short-circuited IrO2(100)/Pca2_1-Hf0.5Zr0.5O2(001)/IrO2(100) heterostructure with each electrode terminated by its O plane, 8 cation planes thick, ordered alloy, rutile IrO2 strained to fit the film, abrupt single-domain model, polarization counted from cubic fluorite, with 1/2 O removed and 1/2 F added for each outermost cation at its top interface, polarized away from the top interface
functional: spin-polarized r²SCAN+rVV10 on geometries relaxed without spin
remark: not checked against measurements; the reference film became distorted at an interface; includes any change in the interface's reconstruction
energy change from the stoichiometric interface (relative to O2 and F2 at 0 K, uncorrected): -1.49 eV per O replaced

zero-bias MIM junction of FE HfO2(111) (Pca2_1) with Ru(0001) on both sides, 6 cation planes thick, hcp Ru strained to fit the film, abrupt single-domain model, polarization counted from cubic fluorite, with 1/2 O removed and 1/2 N added for each outermost cation at its top interface, polarized away from the top interface
functional: r²SCAN+rVV10
remark: not checked against measurements; includes any change in the interface's reconstruction
energy change from the stoichiometric interface (relative to O2 and N2 at 0 K, uncorrected): 2.33 eV per O replaced